Simulation summary

rev-vdW-DF2 gives a two-dimensional crystal of ZrSn2S3Se3 [Cm] (1 layer) (remark: doubtful) an electron affinity of 5.7 eV.
DFT-PBE gives Ga5Sb4Bi (11-20) [R3m] (6.6 Å film) an electron affinity of 4.4 eV.